Calculated properties

With DFT-PBEsol, we obtain for trigonal LiCo6Ge6 [No. 162] an electronic density of states near the Fermi level (within about 0.4 eV) of 0.784 states/eV per atom.
Calculations on the Li_In defect in TiAl3-type Pd3In (substitution level 1/8) with DFT-r2SCAN yield an a-axis lattice constant of 4.084 Å, a lattice parameter c of 7.582 Å, an average distance from the dopant site to its 12 nearest neighbors of 2.789 Å and a relative variation of the volume per atom of -1.067 %.
With DFT-HSE06, we obtain for hexagonal ordered Sn0.5Ge0.5(10-11) surface [No. 194] (10.9 Å film with H-terminated surfaces) a VBM depth below vacuum of 4.7 eV.
With DFT (LDA), we obtain for the P_As defect in tetragonal Ca2ZnNAs [No. 123] (P doping level: 12.5%) an electronic density of states near the Fermi level (within about 0.4 eV) of 0.117 states/eV per atom.
Calculations on tetragonal Sc4Zn(101) surface [No. 139] (t_film = 12.7 Å) with DFT-HSE06 yield an electronic density of states near the Fermi level (within about 0.2 eV) of 0.891 states/eV per atom.
Calculations on anti-ThCr2Si2-type Gd2BiO2(100) surface (t_film = 3.9 Å) with PET-OMat-S (machine-learned potential) yield a surface energy σ of 0.7 J/m2.
With DFT-HSE06, we obtain for monoclinic Zr5NbC6 [No. 12] an electronic density of states near the Fermi level (within about 0.4 eV) of 0.160 states/eV per atom.
With r²SCAN+SOC, we obtain for monoclinic Ta2WMo8(001) surface [No. 12] (t_film = 13.6 Å) (remark: doubtful: it includes the strain energy of another functional's geometry) a surface energy σ of 3.6 J/m2.
With MS-PBEl, we obtain for the W_Mo defect in trigonal HfMoSi [No. 157] (substitution level 1/9) (remark: doubtful: it includes the strain energy of another functional's geometry) a substitutional energy of 0.3 eV.
Calculations on tetragonal PdCuZnAl [No. 99] with DFT-r2SCAN yield an a-axis lattice constant of 3.038 Å and a lattice parameter c of 5.807 Å.
Calculations on the (001) surface of BiInS3 [Pnma] (19.5 Å film) with HISS yield an electron affinity (EA) of 4.1 eV.
Calculations on orthorhombic Ni5Pd3Cu4Sn4 [No. 47] with r²SCAN+rVV10 yield an E_f of -0.2 eV atom⁻¹.
Calculations on tetragonal TiWN(110) surface [No. 109] (t_film = 6.0 Å) with DFT-PBEsol yield a surface energy σ of 3.1 J/m2.
With DFT-r2SCAN, we obtain for triclinic Sr2GeAsSb [No. 2] an electronic density of states near the Fermi level (within about 0.4 eV) of 0.119 states/eV per atom.
With PBEsol+D3, we obtain for monoclinic CdBe2Se2S [No. 9] (remark: doubtful: it includes the strain energy of another functional's geometry) a mixing enthalpy with respect to Cc CdBe2S3 and Cc CdBe2Se3 of 3.768 meV atom⁻¹.
With PET-OMAD-S (machine-learned potential), we obtain for the Ta_Nb defect in tetragonal NbRu2Ni [No. 123] (substitution level 1/8) a substitutional energy of -0.3 eV.
With DFT (LDA), we obtain for trigonal Ca2SnTe3(11-20) surface [No. 164] (t_film = 8.9 Å) (remark: doubtful: it includes the strain energy of another functional's geometry) a surface energy σ of 0.6 J/m2.
Calculations on the neutral Bi_Hf defect in orthorhombic HfTiBi [No. 62] (24 atoms/cell) with DFT-r2SCAN yield an average outward breathing displacement of the defect's nearest neighbours of 0.066 Å and a maximum change in position of a host atom of 0.227 Å.
With PET-MAD-S 1.6 (machine-learned potential), we obtain for the neutral V_C defect (next to 6 Nb) in trigonal Nb3CrAl2C2 [No. 156] (32 atoms per supercell, pure elements as reference) an E_f of 2.4 eV.
With SOGGA11, we obtain for Hg substituting for Cd in chalcopyrite CdSnP2 [I-42d] (1 in 8) (remark: doubtful: it includes the strain energy of another functional's geometry) a substitutional energy of 0.5 eV.
Calculations on MgLaSn [P4/nmm] with HISS yield an electronic density of states near the Fermi level (within about 0.2 eV) of 0.680 states/eV per atom.
Calculations on tetragonal UCuAs2 [No. 129] with DFT-r2SCAN (remark: doubtful: it includes the strain energy of another functional's geometry) yield an E_f of -0.7 eV atom⁻¹.
Calculations on rhombohedral Ga3Al2PSb4(11-20) surface [No. 160] (t_film = 8.5 Å) with DFT-HSE06 yield a VBM depth below vacuum of 5.2 eV.
With r²SCAN+rVV10, we obtain for the neutral V_Pt defect (site 1 of 3) in tetragonal Ca2Pt4AuSn3 [No. 115] (30 atoms/cell) an electronic density of states near the Fermi level (within about 0.4 eV) of 0.432 states/eV per atom.